bare germanium (001) wafer surface, 2×1 reconstructed, neutral P atom on Ge's site, in-plane supercell area 1.28 nm² | HSE06-D3(BJ)//r2SCAN+rVV10 (remark: r2SCAN+rVV10 missed its lab check) | ΔE_seg (L9 → L6), <0 favourable -0.20 eV
amorphous In-Ga-Zn oxide (In:Ga:Zn = 5:1:6), Zn atom (bonded to 4 O at 1.93 to 2.11 Å), defect-free, quenched sample 2 | r2SCAN (remark: such values missed their lab check; a learned potential made the glass) | ⁶⁷Zn NMR quadrupolar coupling parameter C_Q -21.5 MHz | asymmetry ηQ of the quadrupole coupling tensor 0.81
wurtzite GaN (0001) slab model (space group P63mc, 3 cation layers, no substrate), OH⁻/H⁺ adsorbed on the positive/negative polar surface, 3 of each per 2×2 supercell of area 35 Å² | r2SCAN+rVV10 (remark: not checked against measurements) | ⟨dM–N⟩ for μ_4-N at the positive polar surface 1.95 Å | mean net Bader charge of N coordinated to 4 metal atoms at the positive polar face -1.60 e | avg. OH–cation bond length (OH bound to 1 cation, positive polar face) 1.84 Å | average Bader charge qB of OH attached to 1 cation on the positively polarised face -0.66 e | average M–(μ_2-OH) bond length at the P+ surface 2.01 Å | average Bader charge of OH coordinated to 2 cations on the positively polarized surface -0.63 e
bare tungsten(110), reaction Mo(NtBu)2(NMe2)2 → Mo(NtBu)2(NMe2)* + NMe2* (Mo(NtBu)2(NMe2)2 = bis(tert-butylimido)bis(dimethylamido)molybdenum) at a full inhibitor layer of aniline (bound by aniline → C6H6N* + ½ H2; 2.0 per nm²), less one molecule per cell,, 1.48 nm² periodic slab, gas held at 10 Pa | transition-state theory on optB88-vdW//r2SCAN+rVV10 (remark: not checked against measurements; with estimated vibrations) | common logarithm of the net per-site reaction rate in s⁻¹ at 150 °C, competition from other reactions ignored 4.1 | common logarithm of the net per-site reaction rate in s⁻¹ at 250 °C, competition from other reactions ignored 4.1 | common logarithm of the net per-site reaction rate in s⁻¹ at 350 °C, competition from other reactions ignored 3.6
the aqueous cleavage of the Si-Si bond of Si(GeH3)2(OH)-SiH3 (a cluster model of SiGe) by HF, 3 further explicit waters, etchant at 1 mol/L, an alternative to the lowest path found, associative path | PBE0-D3(BJ)/SMD//B3LYP-D4 (remark: this method missed its lab check) | largest free energy barrier at 25 °C measured from the reactants or any preceding minimum 98.7 kJ/mol
PPd₅Zn (space group P4/mmm, #123), crystal structure from r2SCAN | PBEsol + Boltzmann transport with a constant mean free path (remark: the same calculation in r2SCAN missed its lab check) | ordinary Hall coefficient for B ∥ a and ωcτ ≪ 1 at 295 K (RH < 0 for electrons) 3.65 ×10⁻¹⁰ m³/C | low-field ordinary Hall coeff. (295 K, B ∥ c, n-type negative) 1.94 ×10⁻¹⁰ m³/C | ordinary ⟨RH⟩ (295 K, B → 0, orientation average) 3.08 ×10⁻¹⁰ m³/C
benzene adsorbed on bare Ir(111), coverage 0.98 per nm², intact | r2SCAN+rVV10 (remark: this method missed its lab check) | ΔE_ads (negative means binding) -2.41 eV
reaction cyclo[CCCHCHCH]* → CHCHCCCH* on Co/Si-terminated CoSi(100) precovered with 16.2 Si per nm², slab cell with a surface area of 1.17 nm² | r2SCAN+rVV10//rev-vdW-DF2 (remark: the same calculation in rev-vdW-DF2 missed its lab check on clean surfaces' barriers; the surface itself rearranges; the layer rearranges into a lower form than its reference; an adsorbed state may be short-lived; the barrier may be far too high, as the path may not begin at the reactant's lowest pose; the layer is metastable; the slab's lower magnetic state isn't used) | reverse activation barrier from the adsorbed product 1.66 eV
Si₀.₅Ge₀.₅(100) with coadsorbed OH (on every dimer Si) and H (on every dimer Ge) in an alternating-side pattern along the row, etch step (*Ge)(*GeH)(*Si)Si(OH) + H2O(g) → (*GeH)(*Si)Si(OH)2 + *GeH (H2O breaking the Si-Ge back bond), initial coordination shell of Si: O at 1.66 Å, Si at 2.36 Å, two Ge at 2.39 and 2.47 Å, rupture of the 2.39 Å bond, supercell area 1.22 nm² | HSE06-D3(BJ)//r2SCAN+rVV10 with a ωB97M-V cluster correction (remark: not checked against measurements; one random arrangement of the alloy) | energy of adsorption before reaction (negative = favourable) -0.63 eV | ΔE (separated reactants → product) -0.30 eV
α-quartz silica, F_O-Sn_Si pair, charge 0, spin 1/2, about C1 symmetry, nucleus: O with 2 Si at 1.62 to 1.63 Å, 2.75 Å from the atom with the most spin | DD-PBE0 on HSE06 geometries | ¹⁷O isotropic hyperfine coupling constant -78.9 MHz | oxygen-17 anisotropic hyperfine constant b, defined by A∥ = a + 2b -9.59 MHz | nuclear quadrupole coupling constant of ¹⁷O -5.43 MHz | N↑ − N↓ in the atom's Voronoi cell 0.088 electrons
adsorbate-free monoclinic HfO₂(1̄11), band of the C-H stretch of CH3 bonded to N (the highest in wavenumber of 3 such; one mode per cell) at the reacting site after the step SiMe3(NMe2) → SiMe3* + NMe2*, 1.3 nm² per periodic cell | rev-vdW-DF2 (remark: not checked against measurements; the product may have lower forms) | infrared band strength per cell for out-of-plane polarisation 0.0 km/mol
aluminum (space group Fm3̄m, #225), freestanding (110) thin film (t = 2.96 nm), 21 ML, T = 300 K, I ∥ [11̄0] | PBEsol on rescaled r2SCAN geometries (remark: not checked against measurements) | ballistic conductance per unit width at E − EF = -0.2 eV 47.4 G₀/nm | ballistic conductance per unit width at E − EF = -0.1 eV 49.0 G₀/nm | ballistic conductance per unit width at E − EF = +0.1 eV 49.5 G₀/nm | ballistic conductance per unit width at E − EF = +0.2 eV 50.7 G₀/nm